Q: What does r2SCAN give for the 197Au Mössbauer spectrum of Ba6PdAg2Au [P21/c]?
A: The ΔEQ(Au) is 0.76 mm/s, the principal EFG component Vzz at the Au site is 6.95 ×10²¹ V/m² and the EFG asymmetry parameter η at the Au site is 0.41.

Q: What does r2SCAN give for Au2Ga2Sn [P6_3/mmc, no. 194]?
A: The principal EFG component Vzz at the Au site is -4.34 ×10²¹ V/m², the EFG asymmetry parameter η at the Au site is 0.00, the Au quadrupolar coupling magnitude is 57.3 MHz and the highest NQR transition frequency for Au is 28.7 MHz.

Task: estimate the r²SCAN+rVV10 shifted to the HSE06 gap result for MgPu2I6 [C2/m, no. 12].
Answer: absorption coefficient at 589 nm from direct transitions 7.4 per μm

Task: estimate the HSE06 result for CsRbBiF6 [P-31c, no. 163].
Answer: calculated E_gap 1.6 eV

Q: What does r2SCAN give for La2CrO6 [C2/c, no. 15] (300 K)?
A: The lattice thermal conductivity is 2.5 W/(m·K), the monoisotopic lattice thermal conductivity is 2.5 W/(m·K), the lattice thermal conductivity κL for 100 nm grains is 2.1 W/(m·K), the phonon thermal diffusivity is 1.1 mm²/s and the anharmonic phonon linewidth as a percentage of phonon frequency (weighted by heat capacity) is 2.5.

Q: What does r²SCAN+rVV10 give for the 189Os Mössbauer effect in Li2OsBr6 [P-31m, no. 162]?
A: The electric quadrupole interaction parameter eQV_zz for osmium is -23.11 mm/s, the principal EFG component Vzz at the Os site is -32.5 ×10²¹ V/m² and the EFG asymmetry parameter η at the Os site is 0.95.

Q: What does r²SCAN+U give for Eu [Cmme]?
A: The AFM ordering temperature (TN) is 414 K, the magnetic ordering temperature in the mean-field approximation is 512 K, the Curie–Weiss θ is 258 K, the energy width of the spin-wave spectrum is 52 meV, the maximum spin-wave velocity is 8.6 km/s and the lowest magnon velocity is 7.1 km/s.
Measurements on Eu (Im-3m) find a Néel temperature of 90.4 K (commensurate order). Measurements on Eu (bcc, Im-3m) find a Curie-Weiss temperature of 100 K (polycrystal or average).

Q: What does r2SCAN give for NaTeF6 [P312, no. 149]?
A: The electron effective mass for density of states calculations is 8.2 m_0, the CB effective density of states at room temperature is 5.9e+20 cm⁻³, the energy distance to the next-lowest conduction band with the same spin orientation is 4.47 eV, the mh* is 7.8 m_0, the hole density-of-states effective mass is 8.5 m_0 and the valence band effective density of states Nv at room temperature is 6.2e+20 cm⁻³.